Calculated properties

TlB₂F₇ (Pa-3); r²SCAN; volume 14.8 Å³ per atom
rubidium sodium lead selenide (RbNaPb₂Se₃) (C2); r²SCAN+rVV10; total magnetic moment per atom 0.00 μB per atom
Ru2AlB2 (Cmmm); PBE; total magnetic moment per atom 0.00 μB per atom
niobium tungsten rhenium carbide (NbWReC) (P4/nmm); r²SCAN; ΔE_f -0.37 eV/atom